Simulation summary

[r2SCAN+rVV10] rhombohedral Sb2Te3 in R-3m, Co on Sb's site: distance from the Co atom to its nearest neighbour, Te (charge -1) = 2.72 Å, displacement of the Co atom from the lattice site (charge -1) = 0.12 Å, distance from the Co atom to its nearest neighbour, Te (charge -2) = 2.69 Å, displacement of the Co atom from the lattice site (charge -2) = 0.11 Å
[DD-RSH-CAM] zinc-blende CdTe, Co_Cd: distance from the Co atom to its nearest neighbour, Te (charge 0) = 2.72 Å, displacement of the Co atom from the lattice site (charge 0) = 0.05 Å